First-principles data

Task: estimate the HSE06 on r2SCAN+rVV10 geometries result for the tetragonal (P42/nmc) phase of ZrO2 doped with Nd on 12.5% of cation sites, with 3.12% of the O sites vacant for charge compensation (fully relaxed, single Zr28Nd4O62 SQS) (remark: not checked against measurements; 4f levels left out).
Answer: calculated energy gap (counting any defect levels) 5.5 eV

Q: What does HSE06 on r2SCAN+rVV10 geometries give for AlN (wurtzite), Ca content 12.5% and Hf content 12.5% of cation sites (fully relaxed, single Al36Ca6Hf6N48 SQS) (remark: this method missed its lab check)?
A: The calculated energy gap (counting any defect levels) is 2.9 eV.

Task: estimate the HSE06 on r2SCAN+rVV10 geometries result for Ruddlesden-Popper Sr2TiO4 with 2 Al for Ti and 1 O vacancy in 4 formula units (lowest arrangement found, stress-free, space group Cmmm) (remark: not checked against measurements).
Answer: calculated energy gap 2.9 eV

Task: estimate the HSE06 on r2SCAN+rVV10 geometries result for HfO2, tetragonal, S.G. P42/nmc (coherent with the (101) plane of the polar phase at +1% biaxial strain, in its own most stable orientation) (remark: not checked against measurements).
Answer: calculated energy gap 6.4 eV

Q: What does HSE06 on r2SCAN+rVV10 geometries give for polar o-phase (Pca21) Hf0.75Zr0.25O2 containing uncompensated O vacancies at a site concentration of 3.12% (fully relaxed, single Hf24Zr8O62 SQS) (remark: not checked against measurements)?
A: The calculated energy gap (counting any defect levels) is 2.2 eV.

Q: What does GGA-PBEsol give for perovskite-phase SrTiO3 with Ca occupying 4 of the Sr sites in 8 formula units (one quasi-random cell, (001) film at -2% biaxial strain, space group P42mc) (remark: not checked against measurements; for one orientation of the dopants)?
A: The calculated energy gap is 2.1 eV.

Q: What does r2SCAN+rVV10 give for anatase TiO2 co-doped with 2 In substituting for Ti and 2 interstitial H per 8 formula units (most stable arrangement identified, P1 cell fully relaxed at 0 GPa) (remark: not checked against measurements)?
A: The calculated energy gap is 2.5 eV.

Q: What does HSE06 hybrid DFT give for the tetragonal (P42/nmc) phase of ZrO2 doped with Cd on 9.38% of cation sites, with 4.69% of the O sites vacant for charge compensation (fully relaxed, single Zr29Cd3O61 SQS) (remark: not checked against measurements; the tetragonal cell is distorted, and is tetragonal only on average)?
A: The calculated energy gap (counting any defect levels) is 4.9 eV.

Q: What does HSE06 on r2SCAN+rVV10 geometries give for centrosymmetric orthorhombic (Pbcn) HfO2 with Ge dopants on 18.8% of the metal sites (fully relaxed, single Hf26Ge6O64 SQS) (remark: not checked against measurements)?
A: The calculated energy gap (counting any defect levels) is 5.6 eV.

Q: What does HSE06 on r2SCAN+rVV10 geometries give for zinc blende AlN with Ca on 4.17% of the cation sites and Si on 4.17% of the cation sites (stress-free, one quasi-random Al44Ca2Si2N48 cell) (remark: this method missed its lab check)?
A: The calculated energy gap (counting any defect levels) is 3.3 eV.

Task: estimate the HSE06 on r2SCAN+rVV10 geometries result for rutile TiO2 with 1 Te for Ti in 8 formula units (stress-free, space group Cm) (remark: not checked against measurements).
Answer: calculated energy gap 1.9 eV

Task: estimate the r2SCAN meta-GGA result for planar-constrained hexagonal h-AlN with 8.33% of the cations replaced by Cr (fully relaxed, single Al44Cr4N48 SQS) (remark: the same calculation in HSE06 missed its lab check).
Answer: calculated energy gap (counting any defect levels) 0.9 eV

Task: estimate the HSE06 on r2SCAN+rVV10 geometries result for Y-substituted wurtzite AlN (16.7% cation-site substitution) ((0001)-oriented film at +1% epitaxial strain, biaxial, one Al40Y8N48 special quasirandom structure, uniform switching through the hexagonal layered (h-BN-type) phase).
Answer: calculated energy gap (at the transition state) 3.2 eV

Q: What does HSE06 on r2SCAN+rVV10 geometries give for planar-constrained hexagonal h-Ga0.75Sc0.25N with 8.33% of the cations replaced by Gd (fully relaxed, single Ga32Sc12Gd4N48 SQS) (remark: this method missed its lab check; 4f levels left out)?
A: The calculated energy gap (counting any defect levels) is 2.5 eV.

Task: estimate the GGA-PBEsol result for rutile TiO2 with 1 Y for Ti and 1 Ta for Ti in 16 formula units (lowest arrangement found, stress-free, space group Cm) (remark: not checked against measurements; the rutile cell can't hold a distortion that may lower it).
Answer: calculated energy gap 1.9 eV

Task: estimate the HSE06 on r2SCAN+rVV10 geometries result for Sc-substituted wurtzite AlN (50% cation-site substitution) ((0001) film, in-plane biaxial strain -1%, a single quasi-random Al24Sc24N48 configuration) (remark: this method missed its lab check).
Answer: calculated energy gap (counting any defect levels) 4.1 eV